First-principles data

HSE06 predicts that a near-interfacial V_O center in the SiO2 (amorphous)/β-Ga2O3(010) stack (0.4 Å from interface 1 in a-SiO2, coordinated by 2 Ga and 1 Si) (remark: one site in one model; a metastable level; not converged with the cell's size; this method missed its lab check) has a thermodynamic transition level ε(+2/+1) relative to the β-Ga2O3 VBM of 3.75 eV, a transition level below conduction band of β-Ga2O3 (+2/+1) of 0.44 eV, a (+2/+1) charge transition level above the VBM of amorphous SiO2 of 4.28 eV, a thermodynamic transition level (+2/+1), energy below the conduction band minimum of amorphous SiO2 of 3.19 eV, a thermodynamic transition level ε(+1/0) relative to the β-Ga2O3 VBM of 2.44 eV and a transition level below conduction band of β-Ga2O3 (+1/0) of 1.76 eV.